Calculated properties

[r²SCAN+rVV10] m-ZrO2(-111) hydroxylated with 4.5 bridging OH nm⁻², reaction Hf(NMe2)4 → Hf(NMe2)3* + NMe2* (Hf(NMe2)4 = tetrakis(dimethylamido)hafnium), 1.33 nm² cell (remark: this method missed its lab check on barriers): ΔE‡ relative to the separated reactants = -1.68 eV
[HSE06-D3(BJ)//r²SCAN+rVV10] amorphous SiO2 surface with an OH density of 4.1 nm⁻², reaction O-H* + Hf(MeCp)2Me(OMe) → O-Hf(MeCp)2Me* + MeOH (Hf(MeCp)2Me(OMe) = methoxo(methyl)bis(methylcyclopentadienyl)hafnium) at a full inhibitor layer of acetic acid (bound by AcOH + OH* → C2H3O2* + H2O; 3.4 per nm²), less one molecule per cell,, 1.45 nm² cell (remark: not checked against measurements; one patch of a glass that a learned potential made; the slab has a lower form): ΔE‡ relative to the separated reactants = -0.23 eV, activation barrier relative to the adsorbed state = 0.89 eV, shift of the transition-state energy by the inhibitor, inhibited less uninhibited surface, each at its best site = 0.72 eV, reaction energy before product desorption, relative to the separated reactants = -0.45 eV, ΔE_rxn (separated reactants → separated products) = -0.66 eV
[r²SCAN+rVV10] bare TiN(100), reaction [CH3O]* + Ru(EtCp)2 → EtCp* + [CH3O]Ru(EtCp) (Ru(EtCp)2 = bis(ethylcyclopentadienyl)ruthenium) at a full inhibitor layer of trimethoxy(propyl)silane (bound by Si(nPr)(OMe)3 → SiC5H13O2* + CH3O*; 1.7 per nm²), less one molecule per cell,, 1.78 nm² cell (remark: not checked against measurements; an unconfirmed saddle; its electronic state is in doubt): ΔE‡ relative to the separated reactants = 1.43 eV, activation barrier relative to the adsorbed state = 2.51 eV
[r²SCAN+rVV10] amorphous TiO2 with 4.1 OH per nm², reaction [C4H9S]* + Ru(EtCp)2 → EtCp* + [C4H9S]Ru(EtCp) (Ru(EtCp)2 = bis(ethylcyclopentadienyl)ruthenium) at a full inhibitor layer of butanethiol (bound by BuSH + OH* → C4H9S* + H2O; 2.7 per nm²), 1.46 nm² cell (remark: not checked against measurements; from a constrained structure, not a true saddle; one patch of a glass that a learned potential made; the constraint may raise the top; the products lie above the transition state): ΔE‡ relative to the separated reactants = 1.14 eV